Formula  Space group  Case  Method  Remark  Result
Ti2ScCaBa2O9  P-3m1  -  HSE  -  computed band gap 0.00 eV
Hg5FeZr6  Immm  -  HSE  doubtful: it includes the strain energy of another functional's geometry  E_f -0.08 eV atom⁻¹
Ir2FeCr  Pmmm  -  DFT-LDA  doubtful  density of states within about 0.2 eV of the Fermi energy 1.128 states/eV per atom; mean Fermi velocity ⟨vF⟩ 2.851 10⁵ m/s; spin polarisation of the electronic states near the Fermi level -17.33 %; highest spin magnetic moment among all atomic sites 2.500 μ_B
ordered ScSi0.25Ge0.75  Cm  Cm order  TM  -  density of states within about 0.4 eV of the Fermi energy 0.505 states/eV per atom
Mg5Hg3S7Se  P3m1  -  HSE  -  volume 24.4 Å^3/atom
Bi3Hg4Rb  P4/mmm  -  DFT-LDA  -  E_f -0.09 eV atom⁻¹
AlCu4Co2  C2/m  -3% biaxial strain in the (001) plane, other dimensions held  GGA-PBEsol  -  magnetization M 0.00 μB per atom
Ti2Al2O7  C2/c  -  HSE  -  computed direct gap Eg,dir 5.448 eV
PtTaS4  P2/m  at 2 GPa  v2-sregTM  -  density of states within about 0.2 eV of the Fermi energy 0.548 states/eV per atom
Zr5Si2C3  R-3m  -  PET-MAD-S 1.6 (machine-learned potential)  -  K0 157 GPa
TaGe2  Fddd  -  r²SCAN  -  E_f 0.00 eV atom⁻¹
AlY2La3O9  P3m1  -  HSE  -  computed direct gap Eg,dir 3.991 eV